Calculated properties

Ti3AuH3 [No. 223] | DFT (r2SCAN) | shear modulus G 82.3 GPa | Young's modulus (Y) 209 GPa | transverse contraction ratio 0.27 | density 7.80 g/cm^3 | bulk modulus under hydrostatic loading 151 GPa | universal elastic anisotropy (A_U) 0.32
WRu6Al5 [No. 65] | DFT (r2SCAN) | shear modulus G 128 GPa | Young's modulus (Y) 326 GPa | transverse contraction ratio 0.27 | density 9.46 g/cm^3 | bulk modulus under hydrostatic loading 241 GPa | universal elastic anisotropy (A_U) 0.01
Ag4Sb [No. 87] | DFT (r2SCAN) | shear modulus G 18.2 GPa | Young's modulus (Y) 51.1 GPa | transverse contraction ratio 0.40 | density 9.67 g/cm^3 | bulk modulus under hydrostatic loading 87.5 GPa | universal elastic anisotropy (A_U) 1.0
ordered AlSb0.5As0.5 [No. 115] | r2SCAN+rVV10 | shear modulus G 37.5 GPa | Young's modulus (Y) 94.6 GPa | transverse contraction ratio 0.26 | density 4.03 g/cm^3 | bulk modulus under hydrostatic loading 65.9 GPa | universal elastic anisotropy (A_U) 0.48
Y6AsS5 [No. 12] | DFT (r2SCAN) | shear modulus G 51.3 GPa | Young's modulus (Y) 130 GPa | transverse contraction ratio 0.27 | density 4.90 g/cm^3 | bulk modulus under hydrostatic loading 95.6 GPa | universal elastic anisotropy (A_U) 1.8
CaPd2Al3 [No. 191] | DFT (r2SCAN) | shear modulus G 57.2 GPa | Young's modulus (Y) 145 GPa | transverse contraction ratio 0.27 | density 5.17 g/cm^3 | bulk modulus under hydrostatic loading 106 GPa | universal elastic anisotropy (A_U) 0.04
V2O3 [P1] | r2SCAN+U | shear modulus G 96.9 GPa | Young's modulus (Y) 253 GPa | transverse contraction ratio 0.31 | density 5.15 g/cm^3 | bulk modulus under hydrostatic loading 216 GPa | universal elastic anisotropy (A_U) 0.33 [measured: V2O3 (karelianite, corundum type, R-3c): bulk modulus 175 GPa (300 K); V2O3 (rhombohedral, R-3c): density 4.82 g/cm³; V2O3 (α-Al2O3 type (trigonal), R-3c): shear modulus 81.2 GPa (single crystal, 298 K, Hill average, ultrasonic pulse), Poisson's ratio 0.294 (single crystal, 298 K, Hill average, ultrasonic pulse)]
La4Sb2AsN2 [No. 12] | r2SCAN+rVV10 | shear modulus G 23.2 GPa | Young's modulus (Y) 58.7 GPa | transverse contraction ratio 0.26 | density 5.53 g/cm^3 | bulk modulus under hydrostatic loading 38.9 GPa | universal elastic anisotropy (A_U) 1.1
PbFeO4 [No. 13] | r2SCAN+U | shear modulus G 60.7 GPa | Young's modulus (Y) 160 GPa | transverse contraction ratio 0.32 | density 7.84 g/cm^3 | bulk modulus under hydrostatic loading 148 GPa | universal elastic anisotropy (A_U) 0.41
Hf4InC3 [P63/mmc] | DFT (r2SCAN) | shear modulus G 132 GPa | Young's modulus (Y) 315 GPa | transverse contraction ratio 0.20 | density 11.9 g/cm^3 | bulk modulus under hydrostatic loading 173 GPa | universal elastic anisotropy (A_U) 0.07
LaMgAu2Al2 [No. 164] | DFT (r2SCAN) | shear modulus G 42.2 GPa | Young's modulus (Y) 109 GPa | transverse contraction ratio 0.30 | density 8.06 g/cm^3 | bulk modulus under hydrostatic loading 86.7 GPa | universal elastic anisotropy (A_U) 0.22
TaWB3 [No. 63] | DFT (r2SCAN) | shear modulus G 219 GPa | Young's modulus (Y) 540 GPa | transverse contraction ratio 0.23 | density 13.7 g/cm^3 | bulk modulus under hydrostatic loading 334 GPa | universal elastic anisotropy (A_U) 0.16
Ba2MgAg4Ge3 [No. 115] | DFT (r2SCAN) | shear modulus G 24.8 GPa | Young's modulus (Y) 64.9 GPa | transverse contraction ratio 0.31 | density 6.67 g/cm^3 | bulk modulus under hydrostatic loading 56.5 GPa | universal elastic anisotropy (A_U) 0.63
ordered Mg0.2Zn0.8Pd [No. 123] | DFT (r2SCAN) | shear modulus G 54.8 GPa | Young's modulus (Y) 146 GPa | transverse contraction ratio 0.33 | density 9.52 g/cm^3 | bulk modulus under hydrostatic loading 145 GPa | universal elastic anisotropy (A_U) 1.4
TiPTe [No. 71] | DFT (r2SCAN) | shear modulus G 54.2 GPa | Young's modulus (Y) 131 GPa | transverse contraction ratio 0.21 | density 5.65 g/cm^3 | bulk modulus under hydrostatic loading 72.4 GPa | universal elastic anisotropy (A_U) 0.67
Ti4Ru5Ga [No. 123] | DFT (r2SCAN) | shear modulus G 115 GPa | Young's modulus (Y) 296 GPa | transverse contraction ratio 0.29 | density 8.94 g/cm^3 | bulk modulus under hydrostatic loading 230 GPa | universal elastic anisotropy (A_U) 0.28